Simulation summary

HISS gives a vacant O site with 2 hydrogen atoms introduced, located close to where amorphous Al2O3 meets the (001) face of bixbyite In2O3 (5.2 Å deep in a-Al2O3, measured from interface 1) (remark: one site in one model; a nearby site is lower; a lower state of another sort isn't counted; a lower structure may be missing; the passivant doesn't stay bonded at the defect; includes a wider rearrangement of the stack; not checked against measurements) a binding energy (positive if bound) relative to 2 free H atoms (Fermi level at the VBM of bixbyite In2O3) of 12.27 eV and a binding energy (positive if bound) relative to 2 free H atoms (Fermi level at mid-gap of bixbyite In2O3) of 8.72 eV. HSE06 on r²SCAN+rVV10 geometries predicts that Pca2₁ Hf0.5Zr0.5O2 with 6.25% Ca on cation sites, compensated by vacancies on 3.12% of O sites (stress-free, single Hf15Zr15Ca2O62 special quasirandom structure, collective polarization reversal through the Pbcm intermediate with oxygen crossing the cation planes) (remark: not checked against measurements) has a switching barrier of 166.7 meV per formula unit. r²SCAN+rVV10 gives Nb(OEt)5 adsorbed on bare Cu(111) (intact molecule, surface coverage 0.67 nm^-2) a shortest bond from adsorbate Nb to surface Cu of 2.98 Å, a shortest bond from adsorbate O to surface Cu of 2.03 Å, a largest change in Nb-O bond length on adsorption of 0.110 Å, a largest change in C-O bond length on adsorption of 0.024 Å and a largest change in C-H bond length on adsorption of 0.010 Å. B2GP-PLYP-D3(BJ)//ωB97X-D3(BJ) gives the gas-phase dissociative electron attachment e⁻ + Mo(EtCp) → Mo⁻ + EtCp (remark: not checked against measurements) a thermochemical threshold energy at 0 K of 1.84 eV. r²SCAN predicts that Hf0.5Zr0.5O2:Ce (Pca2₁, Ce on 6.25% of cation sites) ((001) film, +2% biaxial strain, Hf15Zr15Ce2O64 SQS cell, single domain, axis 1 = long axis, axis 3 ∥ P (fluorite reference)) (remark: not checked against measurements) has a piezoelectric constant d33,f of a clamped film (along its normal) of -6.31 pm/V. LC-ωPBE-D3(BJ)/SMD//B3LYP-D4 predicts that the rupture of the Ge–F bond on acid (H3O⁺) hydrolysis of Ge(OH)3-F in water (3 extra explicit H2O, [etchant] = 1 M, associative pathway) (remark: this method missed its lab check; probably too high, as the hydronium must stay beside the bond) has a Gibbs energy of the reactant complex relative to the separated reactants (25 °C) of 33.4 kJ/mol, a Gibbs energy of the first transition state relative to the separated reactants (Ge-O forms, 25 °C) of 44.5 kJ/mol, a Gibbs energy of the intermediate relative to the separated reactants (adduct, 25 °C) of 38.2 kJ/mol, a Gibbs energy of the second transition state relative to the separated reactants (Ge-F breaks and 2 H transfers, 25 °C) of 72.6 kJ/mol and a Gibbs energy of the product complex relative to the separated reactants (25 °C) of 41.9 kJ/mol. ωB97M-V/SMD//B3LYP-D4 predicts that the aqueous-phase hydrolysis of the Si-Sn linkage by water in the SiH2(OH)-SnH3 cluster representing SiGeSn (neat H₂O, direct path not via an adduct, 3 added explicit H₂O) (remark: this method missed its lab check) has a gas-phase electronic part of the Gibbs energy barrier at 25 °C of 121.6 kJ/mol, a continuum solvation part of the Gibbs energy barrier at 25 °C of -101.9 kJ/mol, a zero-point part of the Gibbs energy barrier at 25 °C of -3.8 kJ/mol, a thermal enthalpy part of the Gibbs energy barrier at 25 °C of -0.8 kJ/mol and an entropic (-TΔS) part of the Gibbs energy barrier at 25 °C of 40.8 kJ/mol. ωB97M-V//ωB97X-D3(BJ) gives gas-phase bond cleavage in TiCl3(OSiH3)⁻ yielding TiCl2(OSiH3) + Cl⁻ (remark: not checked against measurements; unsure, as CCSD(T) disagrees) a dissociation energy at 0 K of 2.85 eV. ωB97M-V//ωB97X-D3(BJ) predicts that gaseous GeF2(NH2)2 (name: diaminodifluorogermane) has a N 2p share of the orbital emptied by vertical ionization of 92 %, a F 2p share of the orbital emptied by vertical ionization of 4 % and a root-mean-square radius of the orbital emptied by vertical ionization of 1.8 Å. B2GP-PLYP-D3(BJ)//ωB97X-D3(BJ) gives the gas-phase dissociative ionization e⁻ + Hf(SiCl3)Cl3 → Hf(SiCl3)Cl2 + Cl⁺ + 2 e⁻ (remark: not checked against measurements) a thermochemical threshold energy at 0 K of 18.38 eV. HSE06 (partly with r²SCAN force constants) + T-matrix and Boltzmann transport gives a carbon-on-oxygen substitution (C_{O}) in rock salt magnesium oxide (1×10²⁰ cm⁻³ defects in the +4 charge state, C displaced on relaxation into an interstitial–vacancy-like pair, without phonon–carrier scattering) (remark: the same calculation in r2SCAN missed its lab check on dopants that give free carriers; the defect's scattering is probably a little low) a lattice thermal conductivity at 300 K (free paths limited by boundaries to 20 nm) of 13.3 W/(m K), a lattice thermal conductivity at 300 K (free paths limited by boundaries to 100 nm) of 19.1 W/(m K) and a lattice thermal conductivity at 300 K (free paths limited by boundaries to 1000 nm) of 25.4 W/(m K). HSE06 predicts that the magnesium-fluorine pair (Mg_{Zn}–F_{i}) in InGaZnO4 (IGZO) (P2/m) (Ga and Zn ordered in rows, charge 0, spin 1/2, about C1 symmetry, nucleus: Zn with 5 O at 1.96 to 2.08 Å, 2.08 Å from the atom with the most spin) (remark: a lower, rearranged state exists; the isotropic part lacks core polarization) has an isotropic ⁶⁷Zn hyperfine coupling a of -24.6 MHz and an axial ⁶⁷Zn hyperfine coupling b (A∥ = a + 2b) of 1.32 MHz. rev-vdW-DF2 predicts that C6H6(ads) on O-precovered Mo(110) with an O areal density of 8.0 × 10^14 cm⁻² (supercell area of 1.12 nm²) (remark: the layer rearranges into a higher form than its reference, and a lower one may exist) has a shortest bond from adsorbate C to surface Mo of 2.23 Å and a longest C-C bond length within the adsorbate of 1.47 Å. rev-vdW-DF2 gives the reaction Rh(acac)(cod)* → Rh(CH3C(O)CHC(CH2)O)(cod)* + H* on Rh(111) precovered with 5.7 NH per nm² (1.57 nm² cell, acac: acetylacetonate, cod: 1,5-cyclooctadiene) (remark: this method missed its lab check on clean surfaces' barriers) an activation barrier from the adsorbed reactant of 1.31 eV. r²SCAN+rVV10 predicts that Mg-substituted wurtzite ZnO (50% cation-site substitution) ((0001)-oriented film at 0% epitaxial strain, biaxial, one Zn24Mg24O48 special quasirandom structure, uniform switching through the hexagonal layered (h-BN-type) phase) has a volume per cation site (at the transition state) of 20.93 Å³, a c/a ratio (at the transition state) of 1.412 and a calculated band gap (at the transition state) of 2.79 eV. B2GP-PLYP-D3(BJ)//ωB97X-D3(BJ) gives the gas-phase ion-pair formation e⁻ + SnCl2(NEtMe) → SnCl(NEtMe)⁺ + Cl⁻ + e⁻ (remark: not checked against measurements) a thermochemical threshold energy at 0 K of 6.43 eV. r²SCAN on r²SCAN+rVV10 geometries gives one N2 molecule in amorphous SiO2 network (one amorphous cell, at its Si7O7 ring bottleneck, nearest atom 2.08 Å from the center in the gas-free matrix, minimum penetrant–matrix distance N–O 2.65 Å) (remark: not checked against measurements; a learned potential made the glass) a barrier to permeation (highest point of the easiest path through the glass, relative to the free gas) of 1.07 eV and a barrier to diffusion (highest point of the easiest path through the glass, relative to the lowest site) of 1.12 eV. harmonic transition-state theory on optB88-vdW//rev-vdW-DF2 predicts that the W(110) surface reaction AlH3(N(CH3)3) → AlH3 + N(CH3)3 (all species adsorbed) (remark: the same calculation in rev-vdW-DF2 missed its lab check on barriers; the barrier may be too low, as DFT didn't follow the whole path; it probably has a faster way to split) has a log10 of the forward rate constant in s⁻¹ (200 °C) of -1.2, a log10 of the forward rate constant in s⁻¹ (300 °C) of 1.3, a log10 of the forward rate constant in s⁻¹ (400 °C) of 3.1, a log10 of the backward rate constant in s⁻¹ (300 °C, per site at unit coverages) of 4.5 and a log10 of the reaction probability per collision from the gas (300 °C) of 0.0. HSE06 gives V_O with added H near the a-Al2O3/a-InGa3Zn2O8 interface (2.6 Å deep in a-InGa3Zn2O8, measured from interface 1) (remark: one site in one model; the passivant doesn't stay bonded at the defect; this method missed its lab check) an isotropic Ga-69 hyperfine coupling of the atom with the most spin (charge state +2) of 2397.2 MHz. HSE06 on r²SCAN geometries gives an O atom (bonded to 3 Ga; to 2 In and 2 Ga without the defect; 2.94 Å from the defect) at interstitial H (charge +1; as a hydroxyl; nearest metals Ga at 2.3 Å, Ga at 2.5 Å, Zn at 2.7 Å, Ga at 3.3 Å and In at 3.3 Å) in amorphous InGaZnO_x (In/Ga/Zn molar ratio 2/1/2) (remark: such values missed their lab check; a learned potential made the glass; includes a lasting rearrangement of the glass) a quadrupole coupling C_Q of ¹⁷O of -2.35 MHz. r²SCAN on r²SCAN+rVV10 geometries gives the reaction Si-CH3 + NH3 → Si-NH2 + CH4 of one molecule with one Si-CH3 bond in hydrogenated amorphous silicon carbide (SiC:H) with 42% H (modelled as Si40C44H60) (at one 1.85 Å bond picked for a low transition state, with the attacked Si bonded to 4 C, and the leaving C to 3 H and 1 Si at angles of 105°, 111° and 116° to the bond) (remark: barely checked against measurements; the glass is a bond-switching model; probably about 0.2 eV too low, to judge by coupled cluster on molecules) a transition-state energy (relative to the free gas and the empty glass) of 2.08 eV and an activation barrier (from the molecule's lowest state beside the bond) of 2.03 eV. ωB97X-D3(BJ) gives gaseous Ru(dmpd) (name: (2,4-dimethylpentadienyl)ruthenium) a shortest Ru-C distance (center to ligand) of 2.061 Å and a longest Ru-C distance (center to ligand) of 2.170 Å. rev-vdW-DF2 gives Hf(OMe)4 adsorbed on bare θ-TaN(0001), ending in Ta (coverage 1.12 per nm², intact) (remark: partly dissociated, with a bond stretched by over 18%; the surface is metastable, as it has a lower form) a shortest bond from adsorbate Hf to surface Ta of 2.85 Å. r²SCAN gives Ir on Al's site in α-Al2O3 (R-3c) (neutral) an on-site force constant of Ir (softest direction) of 43.3 eV/Å², an on-site force constant of Ir (intermediate direction) of 47.1 eV/Å² and an on-site force constant of Ir (stiffest direction) of 47.1 eV/Å².